Computed values

InGaZnO4 (amorphous, low density, 5.53 g/cm³), 24 Ga atoms, defect-free quenched configuration #7 | r²SCAN (remark: such values missed their lab check; a learned potential made the glass) | mean size of the quadrupole coupling C_Q of ⁷¹Ga (over all): 17.5 MHz | mean size of the quadrupole coupling C_Q of ⁷¹Ga (over the 18 bonded to 4 O): 17.8 MHz | mean size of the quadrupole coupling C_Q of ⁷¹Ga (over the 5 bonded to 5 O): 13.8 MHz